Computed values

Calculations on a surface Ru atom (bonded to H and 9 Ru, and to B of the adsorbate; 1.2 Å below the adsorbate-free surface's top heavy atom) beside intact adsorbed BH3 on (2×2)-O_hcp/Ru(0001) at θ_O = 0.25 (adsorbate coverage of 0.99 per nm²) with PBEsol ΔSCF on r2SCAN+rVV10 geometries (remark: its lab check passed, but had no case like this; at best metastable, as a reacted form is lower) yield a core-level Ru 3d5/2 binding energy (from the Fermi level, calibrated to one measured line) of 279.72 eV and a core-level Ru 3d5/2 binding-energy shift (relative to the substrate's own line) of -0.27 eV.

With ωB97X-D3(BJ), we obtain for gaseous Ir(SiH3)(CO)2⁺ (doublet, cation of: dicarbonyl(silyl)iridium) a zero-point energy of 1.154 eV.

Calculations on Y on Hf's site in monoclinic HfO2 (space group P21/c) (charge +1, spin 1, about C1 symmetry, nucleus: Hf with 7 O at 2.04 to 2.22 Å, 2.14 Å from the atom with the most spin) with DD-PBE0 on HSE06 geometries (remark: a lower, rearranged state exists) yield a net spin on the atom (in its Voronoi cell) of -0.014 electrons.

Calculations on interstitial H in a heterostructure of amorphous HfO2 between TaN(001) electrodes (7.7 Å from the outermost electrode plane at interface 1, in a-HfO2, 8.0×10¹³ cm⁻²) with r²SCAN (remark: one site in one model; only one void was searched; not checked against measurements) yield a formation energy at the electrode's Fermi level (against H2 molecules) of 0.29 eV.

Calculations on an O atom (bonded to 3 Ga at 1.81 to 2.18 Å) in a-Ga-Zn-O (cation ratio Ga:Zn = 5:1) (quenched, defect-free, sample ID 2) with LAK on r2SCAN geometries (remark: such values missed their lab check; a learned potential made the glass) yield a quadrupole coupling C_Q of ¹⁷O of -4.45 MHz.

Calculations on the gas-phase dissociative electron attachment e⁻ + Me-amd → CH3NCNCH3 + CH3⁻ (parent molecule: the neutral radical of the N,N'-dimethylacetamidinato ligand) with ωB97M-V//ωB97X-D3(BJ) (remark: not checked against measurements) yield a thermochemical threshold energy at 0 K of 1.10 eV.

Calculations on a superlattice of alternating (110) layers of perovskite SrTiO3 and LaScO3 (1 + 1 cation layers per period, relaxed at zero stress, P21) with HSE06 on r2SCAN+rVV10 geometries (remark: not checked against measurements) yield a calculated band gap of 4.70 eV.

Calculations on C incorporated on the N sublattice in sinoite (Si2N2O) (lowest formation energy configuration for each q) with DD-r2SCAN (remark: not checked against measurements) yield a lowest principal value of the elastic dipole (positive if it expands the crystal) (charge -1, Fermi level at the valence band top) of 3.3 eV, a middle principal value of the elastic dipole (positive if it expands the crystal) (charge -1, Fermi level at the valence band top) of 7.5 eV and a highest principal value of the elastic dipole (positive if it expands the crystal) (charge -1, Fermi level at the valence band top) of 9.4 eV.

With r2SCAN+rVV10, we obtain for P42/nmc tetragonal ZrO2 containing 12.5% silicon on the metal sites (zero external stress, random alloy modelled by one Zr28Si4O64 SQS) (remark: not checked against measurements; the tetragonal cell is distorted, and is tetragonal only on average) a shortest edge of the pseudocubic cell of 5.040 Å, a middle edge of the pseudocubic cell of 5.048 Å and a longest edge of the pseudocubic cell of 5.246 Å.

With one-shot HSE06 on r2SCAN+rVV10 orbitals and geometries, we obtain for free-standing wz-ZnO(10-10) (bulk space group P6_3mc, thickness of 6 cation layers) (2×1 in-plane cell, uptake of 2 HF per face per 34 Å²) (remark: this method missed its lab check; sensitive to the arrangement of H; the k-mesh can miss a band edge) an ionisation energy (from the bulk band edge, mean of both faces) of 9.14 eV.

Calculations on the breaking of the Si–H bond in Si(OH)F2-H by aqueous HF2⁻ (plus 3 explicit H2O, etchant conc. 1 M, proceeding associatively) with ωB97M-V/SMD//B3LYP-D4 (remark: this method missed its lab check) yield a Gibbs energy barrier at 25 °C (largest rise from the reactants or any minimum reached first, even off the path) of 57.7 kJ/mol, a log10 of the Eyring rate per bond in s⁻¹ (25 °C, 1 mol/L of etchant) of 2.7 and a log10 of the second-order Eyring rate constant per bond in L mol⁻¹ s⁻¹ (25 °C, dilute limit) of 5.9.

With PBE0-D3(BJ)//ωB97X-D3(BJ), we obtain for the B–H bond in gas-phase BH (remark: not checked against measurements) a bond dissociation energy at 0 K of 3.34 eV.

Calculations on Al replacing Ta in the TaC(001)/m-HfO2(001)/TaC(001) MIM stack (at interface 1, in the electrode monolayer next to the oxide, with 5 C–defect and 1 O–defect bonds, 7.5×10¹³ cm⁻²) with r²SCAN (remark: one site in one model; includes another atom's leaving its site; not checked against measurements) yield a formation energy at the electrode's Fermi level (against fcc Al and bcc Ta) of 1.75 eV.

Calculations on IrF adsorbed on the Al/Ir termination of IrAl(110) with r2SCAN+rVV10//rev-vdW-DF2 (remark: the same calculation in rev-vdW-DF2 missed its lab check) yield a formation energy (against Ir(s), HF(g) and H2(g)) of 0.87 eV.

Calculations on the reaction N-H* + HfCl4 → N-HfCl3* + HCl at a full inhibitor layer of benzoic acid (bound by PhCOOH + NH2* → C7H5O2* + NH3; 4.3 per nm²) on amorphous Si3N4 with 4.3 NH2 and 4.3 NH per nm² (1.16 nm² cell, gas at 10 Pa) with transition-state theory on optB88-vdW//r2SCAN+rVV10 (remark: not checked against measurements; from a constrained structure, not a true saddle; its edge-sharing tetrahedra may be unusually reactive; one patch of a glass that a learned potential made; the slab has a lower form; with estimated vibrations) yield a log10 of the rate constant of the reaction from the adsorbed state in s⁻¹ (250 °C) of -20.2.

Calculations on gaseous GeMe(OH)3 (name: trihydroxy(methyl)germane) with ωB97M-V without VV10//ωB97X-D3(BJ) (remark: not checked against measurements) yield a mean static electronic polarizability of 8.07 Å³.